Computed values

- ordered HgS0.75Te0.25 [P3m1]: DFT-PBEsol lowest zone-centre optic mode frequency (negative when imaginary) 14.75 1/cm
- 1T-hafnium disulfide [P-3m1], -3% [11-20] uniaxial strain: r2SCAN+D3(BJ) lowest zone-centre optic mode frequency (negative when imaginary) 157.2 1/cm, isotropic average of the lattice thermal conductivity tensor at 300 K 14.84 W/(m K), phonon thermal conductivity perpendicular to the c-axis at 300 K 20.76 W/(m K), lattice thermal conductivity κL along c at 300 K 3.014 W/(m K), average lattice thermal conductivity of the isotopically pure crystal at 300 K 14.96 W/(m K)
- CaLa2GeN [P4/mmm], same cell size and shape as CaLa2SnN: PET-MAD-S 1.6 (machine-learned potential) lowest zone-centre optic mode frequency (negative when imaginary) 53.39 1/cm
- InGa3NP2As [Pmm2], +1.5% biaxial strain in the (001) plane: DFT-PBEsol lowest zone-centre optic mode frequency (negative when imaginary) 74.43 1/cm
- iron(II) sulfide [P63/mmc]: MACE-MPA-0 (machine-learned potential) lowest zone-centre optic mode frequency (negative when imaginary) -30.03 1/cm
- Hf2GaN [P63/mmc], +0.5% uniaxial strain along [1-100]: DFT-PBEsol lowest zone-centre optic mode frequency (negative when imaginary) 57.63 1/cm
- KAgF6 [R-3m], under 3 GPa: DFT-PBEsol lowest zone-centre optic mode frequency (negative when imaginary) -66.36 1/cm, relative permittivity εr (electronic contribution, averaged over directions) 3.437, long-wavelength refractive index n∞ averaged over polarisation directions 1.854
- NiAs-type aluminum arsenide [P63/mmc]: GFN1-xTB (tight binding) (remark: doubtful: it relaxed to a cell whose proportions differ from the given one's by over 8%) lowest zone-centre optic mode frequency (negative when imaginary) 117.0 1/cm